Calculated properties

| formula | functional | remark | BDE at 0 K [eV] |
|---|---|---|---|
| gas-phase dissociation AlMe2(iBu) → AlMe2 + iBu | ωB97M-V//ωB97X-D3(BJ) | not checked against measurements | 3.46 |
| reaction VH3(g) → VH2(g) + H(g) | r2SCAN-D4//ωB97X-D3(BJ) | not checked against measurements | 2.31 |
| cleavage of the Mo(CO)3–PF3 bond in gas-phase Mo(CO)3(PF3) | PBE0-D3(BJ)//ωB97X-D3(BJ) | not checked against measurements | 1.50 |
| gas-phase dissociation IrCp(C2H4) → Ir(C2H4) + Cp | ωB97M-V//ωB97X-D3(BJ) | not checked against measurements | 3.84 |